Calculated properties

- Ti8Mo2Ir (C2/m): r²SCAN nearest neighbours (Ti–Mo) 2.50 Å, nearest neighbours (Ti–Ir) 2.57 Å
- C11H17Br2InN4OS (P-1): r²SCAN+rVV10 nearest neighbours (H–O) 0.98 Å, nearest neighbours (H–C) 1.08 Å, nearest neighbours (N–C) 1.30 Å, nearest neighbours (N–N) 1.33 Å, nearest neighbours (C–S) 1.75 Å, nearest neighbours (H–Br) 2.21 Å